{"formula": "amorphous SiO2 with 4.1 OH per nm²", "case": "reaction [C2H3O2]* + MoO2Cl2 → Cl* + [C2H3O2]MoO2Cl at a full inhibitor layer of acetic acid (bound by AcOH + OH* → C2H3O2* + H2O; 3.4 per nm²), less one molecule per cell,, 1.45 nm² cell", "xc": "optB88-vdW//r²SCAN+rVV10", "remark": "not checked against measurements; one patch of a glass that a learned potential made; the slab has a lower form", "transition-state energy referenced to the reactants at infinite separation [eV]": 0.59, "activation energy from the adsorbed state [eV]": 1.43, "energy of the adsorbed products relative to the separated reactants [eV]": -0.75, "overall reaction energy, separated reactants to separated products [eV]": 0.38}